Calculated properties

The (113) surface of BaPtAuSn2 [P4/nmm] was studied in r²SCAN, where its specific surface energy equals 0.80 J/m².
Sb₅Se₈(100) surface [F4̄3m, #216] was studied in r²SCAN, where its specific surface energy equals 0.11 J/m².
Within r²SCAN, C14 HfAl₂(0001) surface [P6₃/mmc, #194] is found to have a specific surface energy of 1.70 J/m².
ordered Hg₀.₂₅Zn₀.₇₅O(310) surface [Pm, #6] was studied in r²SCAN, where its specific surface energy equals 0.83 J/m².
The (001) facet of Pt₅AgSi (platinum silver silicide) [P4/mmm, #123] was studied in r²SCAN, where its specific surface energy equals 1.59 J/m².
The (101̄2) facet of Ti₃NbIn₂N₂ (titanium niobium indium nitride) [P3m1, #156] was studied in LDA, where its specific surface energy equals 2.06 J/m².
Within r²SCAN, intermetallic ScPtSn(101̄1) surface [P6̄2c, #190] is found to have a specific surface energy of 1.25 J/m².
The (001) facet of Co₂Si (dicobalt silicide) [Pnma, #62] was studied in r²SCAN, where its specific surface energy equals 2.21 J/m².
Within GGA-PBEsol, intermetallic Hf₄NiGa(111) surface [P4/mcc, #124] (NM calculation) is found to have a specific surface energy of 2.15 J/m².
Ge₅Te₆(0001) surface [R3̄m, #166] was studied in r²SCAN, where its specific surface energy equals 0.06 J/m².
The (111) facet of Tl₄Nb₄O₁₃ (thallium niobium oxide) [Pmma, #51] was studied in r²SCAN, where its specific surface energy equals 0.69 J/m².
Within r²SCAN, beta-ThNi₂P₂(100) surface (NM calculation) is found to have a specific surface energy of 1.25 J/m².